Calculated properties

r²SCAN gives WGeSi (Fmm2) a density of states within about 0.4 eV of the Fermi energy of 0.163 states/eV per atom.

LAK gives the neutral H interstitial in Cu4KS3 (P4/mmm) (32-site supercell) a density of states within about 0.4 eV of the Fermi energy of 0.410 states/eV per atom.

PW91 predicts that TaW2N3 (Amm2) (under -1.5% of biaxial strain in the (100) plane ({0001} on the underlying hexagonal axes)) has a density of states within about 0.4 eV of the Fermi energy of 0.423 states/eV per atom.

SCAN gives Ti3TaSi3Ge (Pmm2) (-1.2% biaxial strain in the (001) plane, indexed on the ordered cell) a density of states within about 0.4 eV of the Fermi energy of 0.516 states/eV per atom.

GGA-PBEsol gives Al substituting for Si (next to 6 Co, 1 Ru and 6 Si) in RuCo3Si4 (R3) (25% Al) a density of states within about 0.4 eV of the Fermi energy of 0.639 states/eV per atom, a spin polarization ratio near the Fermi energy of -17.42 %, a total spin magnetic moment of the cell of 1.288 μB and a largest atomic spin magnetic moment of 0.395 μB.

rev-vdW-DF2 predicts that HfSeTe (P3m1) has a density of states within about 0.4 eV of the Fermi energy of 0.232 states/eV per atom.

rSCAN predicts that a substitutional Sb impurity at the Ge site in Pb2GeSn (R3m) (doped with 25% antimony) has a density of states within about 0.4 eV of the Fermi energy of 0.233 states/eV per atom.

GGA-PBEsol predicts that a neutral B vacancy in InBP2 (R3m) (28-atom cell) (remark: doubtful: the average over energy may be far from the value at the Fermi level itself, and can even change the other way) has a density of states within about 0.4 eV of the Fermi energy of 0.143 states/eV per atom.

DFT-LDA gives Ta (Im-3m) a density of states within about 0.4 eV of the Fermi energy of 1.231 states/eV per atom.

GGA-PBEsol gives a neutral Te-on-Cd antisite in AgCd2AlTe4 (Pmm2) (32-atom cell) (remark: doubtful: the average over energy may be far from the value at the Fermi level itself, and can even change the other way) a density of states within about 0.4 eV of the Fermi energy of 0.056 states/eV per atom.

revPBE+D3(BJ) gives neutral antisite Te on the Se sublattice (site 2 of 2) in Sn2SSe2Te (P3m1) (24-site supercell) a density of states within about 0.4 eV of the Fermi energy of 0.269 states/eV per atom.

RPBE gives TiNbCN (I-4m2) a density of states within about 0.4 eV of the Fermi energy of 0.346 states/eV per atom.

r²SCAN predicts that Si2C (C2221) has a density of states within about 0.4 eV of the Fermi energy of 0.048 states/eV per atom.

GGA-PBEsol predicts that PdPtSi2 (P4mm) has a density of states within about 0.4 eV of the Fermi energy of 0.225 states/eV per atom.

GGA-PBE gives a freestanding sheet of WMo3Te8 a density of states within about 0.4 eV of the Fermi energy of 0.282 states/eV per atom and a mixing energy relative to isostructural MoTe2 and WTe2 sheets of -0.491 meV/atom.

GGA-PBE predicts that RuMo3 (Fm-3m) has a density of states within about 0.4 eV of the Fermi energy of 1.338 states/eV per atom, a G_VRH of 84.81 GPa, a VRH-averaged elastic modulus E of 229.8 GPa, a Poisson's ratio from the Hill-averaged bulk and shear moduli of 0.355, a polycrystalline longitudinal elastic wave velocity v_l of 5.996 km s⁻¹ and a polycrystalline transverse sound velocity of 2.842 km s⁻¹.

optB86b-vdW gives Ga2Li3Ag3 (P-6m2) a density of states within about 0.4 eV of the Fermi energy of 0.344 states/eV per atom.

PBE+D3(BJ) predicts that Mo4STe7 (Pm) has a density of states within about 0.4 eV of the Fermi energy of 0.361 states/eV per atom.

GFN1-xTB (tight binding) gives neutral antisite Si on the C sublattice (site 1 of 3) in Si2CGe (P3m1) (36-site supercell) a density of states within about 0.4 eV of the Fermi energy of 0.161 states/eV per atom.

r²SCAN gives Cu substituting for Ni in ThNi2B2C (I4/mmm) (1 in 10) a density of states within about 0.4 eV of the Fermi energy of 0.486 states/eV per atom.

GGA-PBE gives a substitutional In impurity at the Ge site (next to 4 Ge) in Ge3C (P3m1) (sublattice concentration 1/27) a density of states within about 0.4 eV of the Fermi energy of 0.221 states/eV per atom.

GGA-PBEsol gives a substitutional C impurity at the N site in calcium pernitride (I4/mmm) (sublattice concentration 1/16) a density of states within about 0.4 eV of the Fermi energy of 0.426 states/eV per atom.

LAK predicts that neutral antisite Ti on the Hf sublattice in HfTi2CN2 (Imm2) (30-site supercell) has a density of states within about 0.4 eV of the Fermi energy of 0.342 states/eV per atom.

rev-vdW-DF2 predicts that a substitutional Pb impurity at the In site in a sheet of GaInSe3 (doped with 14.3% lead) has a density of states within about 0.4 eV of the Fermi energy of 0.117 states/eV per atom.